Computed values

r2SCAN predicts that Mg9Ag11In4 [Cmmm] has an energy of formation of -0.15 eV per atom. r2SCAN+rVV10 predicts that Ca2Zn2I [P63/mmc] has an energy of formation of -0.76 eV per atom. r2SCAN+rVV10 predicts that CsYSe4 [P4/nbm] has an energy of formation of -1.38 eV per atom. r2SCAN predicts that Ni3B [P21/m] has an energy of formation of -0.15 eV per atom. In experiments on Ni3B (orthorhombic, Pnma), the formation enthalpy is -0.23 eV/atom (298 K). r2SCAN gives YbAcON [Pca21] an energy of formation of -2.21 eV per atom. r2SCAN+U+rVV10 gives CoSiC4O4F3 [Cmce] an energy of formation of -1.37 eV per atom. r2SCAN+U gives InCrF5 [Immm] an energy of formation of -2.68 eV per atom. r2SCAN gives YCo2Al3 [Imma] an energy of formation of -0.44 eV per atom. r2SCAN+rVV10 predicts that Na2BeBr4 [Pnma] has an energy of formation of -1.52 eV per atom. r2SCAN predicts that Ca2Ni3N2 [Cmce] has an energy of formation of -0.59 eV per atom. r2SCAN+rVV10 gives Mn3IrTe8 [R-3m] an energy of formation of -0.35 eV per atom. r2SCAN predicts that Mn2Pt5Al [Pbam] has an energy of formation of -0.77 eV per atom.